{"formula": "NaBiHf2O6", "sg": "R3", "case": "P substituting for O (2-fold site), 1 in 18", "xc": "PBEsol", "theoretical largest E_g near the Fermi energy [eV]": 1.098, "theoretical HOMO-LUMO energy gap ΔE_HL [eV]": 0.000}
{"formula": "Y2ZrO5", "sg": "No. 15", "case": "neutral point defect V_Y, cell size N_atoms = 32", "xc": "HSEsol", "theoretical largest E_g near the Fermi energy [eV]": 3.075, "theoretical HOMO-LUMO energy gap ΔE_HL [eV]": 1.755, "net μ_spin per cell [Bohr magnetons]": 3, "maximum spin magnetic moment on a single atom [Bohr magnetons]": 0.853}
{"formula": "Ga2Al2BAs5", "sg": "Cm", "case": "neutral Al vacancy (site 1 of 2), 30-atom cell", "xc": "r2SCAN", "theoretical largest E_g near the Fermi energy [eV]": 0.781, "theoretical HOMO-LUMO energy gap ΔE_HL [eV]": 0.000}
{"formula": "Ga8Te3Se4S", "sg": "No. 1", "case": "point defect Bi_Se (site 3 of 4), on 1 of 8 sublattice sites", "xc": "HSE06+D3(BJ)", "theoretical largest E_g near the Fermi energy [eV]": 0.448, "theoretical HOMO-LUMO energy gap ΔE_HL [eV]": 0.000}
{"formula": "perovskite CaTiO3", "sg": "No. 62", "case": "point defect Mo_Ti, 25% Mo-doped", "experimental value": "undoped CaTiO3 (perovskite, Pnma): band gap = 3.56 eV", "xc": "LAK", "theoretical largest E_g near the Fermi energy [eV]": 2.565, "theoretical HOMO-LUMO energy gap ΔE_HL [eV]": 0.000}
{"formula": "Cd6SeTe5", "sg": "P1", "case": "neutral O interstitial, 24-atom cell", "xc": "PBEsol", "theoretical largest E_g near the Fermi energy [eV]": 0.651, "theoretical HOMO-LUMO energy gap ΔE_HL [eV]": 0.651}
{"formula": "V2OF4", "sg": "P-1", "xc": "PBEsol", "remark": "doubtful: it relaxed to a cell whose proportions differ from the given one's by over 8%", "theoretical largest E_g near the Fermi energy [eV]": 0.621, "theoretical HOMO-LUMO energy gap ΔE_HL [eV]": 0.621}
{"formula": "Zn8S3Se2Te3", "sg": "No. 6", "case": "point defect As_S (site 2 of 3), on 1 of 6 sublattice sites", "xc": "HSE06", "theoretical largest E_g near the Fermi energy [eV]": 1.598, "theoretical HOMO-LUMO energy gap ΔE_HL [eV]": 0.000}